First-principles data

r2SCAN with spin–orbit coupling predicts that orthorhombic GaBiSe<sub>3</sub> (Ama2, No. 40) (remark: The undoped crystal's own electrons and holes change the coefficient by 10 μV/K or more up to 10¹⁸ per cm³ at 900 K, and the second set's often at heavier doping and lower temperature too. Those values hang on the gap, and on giving electrons and holes the same relaxation time. r2SCAN usually makes a gap too narrow. HSE06 gives these bands a gap of 1.48 eV) has a undoped Seebeck coefficient (600 K) of -461 μV/K and a undoped Seebeck coefficient (900 K) of -237 μV/K.
HSE06 with spin–orbit coupling gives tetragonal ZnCd<sub>2</sub>Hg<sub>2</sub>Se<sub>5</sub> (I-4m2, No. 119) a undoped Seebeck coefficient (600 K) of -477 μV/K and a undoped Seebeck coefficient (900 K) of -321 μV/K.
r2SCAN with spin–orbit coupling predicts that rhombohedral ZnHg<sub>4</sub>Te<sub>5</sub> (R3m, No. 160) (remark: The undoped crystal's own electrons and holes change the coefficient by 10 μV/K or more up to 10¹⁹ per cm³ at 300 K, up to 10¹⁹ at 600 K and up to 10²⁰ at 900 K, and the second set's often at heavier doping and lower temperature too. Those values, of which some even have their sign reversed, hang on the overlap, and on giving electrons and holes the same relaxation time. r2SCAN can close a real gap) has a undoped Seebeck coefficient (a, 300 K) of -40 μV/K, a undoped Seebeck coefficient (a, 600 K) of -49 μV/K and a undoped Seebeck coefficient (a, 900 K) of -50 μV/K.
HSE06 with spin–orbit coupling predicts that orthorhombic GeRuSe (Pmn2<sub>1</sub>, No. 31) has a undoped Seebeck coefficient (600 K) of -13 μV/K and a undoped Seebeck coefficient (900 K) of -42 μV/K.
r2SCAN with spin–orbit coupling predicts that monoclinic GaSr<sub>2</sub>GeP (P2<sub>1</sub>/m, No. 11) (remark: The undoped crystal's own electrons and holes change the coefficient by 10 μV/K or more up to 10¹⁸ per cm³ at 300 K, up to 10¹⁹ at 600 K and up to 10²⁰ at 900 K, and the second set's often at heavier doping and lower temperature too. Those values hang on the gap, and on giving electrons and holes the same relaxation time. r2SCAN usually makes a gap too narrow. HSE06 gives these bands a gap of 0.39 eV) has a undoped Seebeck coefficient (300 K) of 87 μV/K, a undoped Seebeck coefficient (600 K) of 56 μV/K and a undoped Seebeck coefficient (900 K) of 44 μV/K.
r2SCAN with spin–orbit coupling predicts that hexagonal BiCuCa (P6<sub>3</sub>/mmc, No. 194) (remark: The undoped crystal's own electrons and holes change the coefficient by 10 μV/K or more up to 10²⁰ per cm³ at 300 K, up to 10²⁰ at 600 K and up to 10²⁰ at 900 K, and the second set's often at heavier doping and lower temperature too. Those values, of which some even have their sign reversed, hang on the overlap, and on giving electrons and holes the same relaxation time. r2SCAN can close a real gap) has a undoped Seebeck coefficient (a, 300 K) of -41 μV/K, a undoped Seebeck coefficient (a, 600 K) of -53 μV/K, a undoped Seebeck coefficient (a, 900 K) of -49 μV/K, a undoped Seebeck coefficient (c, 300 K) of -19 μV/K, a undoped Seebeck coefficient (c, 600 K) of -31 μV/K and a undoped Seebeck coefficient (c, 900 K) of -58 μV/K.
r2SCAN with spin–orbit coupling gives Hg2CdSeS2 (Cmc21) (remark: The undoped crystal's own electrons and holes change the coefficient by 10 μV/K or more up to 10¹⁹ per cm³ at 600 K and up to 10²⁰ at 900 K, and the second set's often at heavier doping and lower temperature too. Those values, of which some even have their sign reversed, hang on the gap, and on giving electrons and holes the same relaxation time. r2SCAN usually makes a gap too narrow. HSE06 gives these bands a gap of 0.79 eV) a undoped Seebeck coefficient (300 K) of -399 μV/K, a undoped Seebeck coefficient (600 K) of -195 μV/K and a undoped Seebeck coefficient (900 K) of -137 μV/K.
HSE06 with spin–orbit coupling gives ZnInAlTe3Se (P1) a undoped Seebeck coefficient (900 K) of -171 μV/K.